Computed values

[DFT-r2SCAN] Bi3SnTa3WO16 in C2: mean atomic volume = 14 Å^3/atom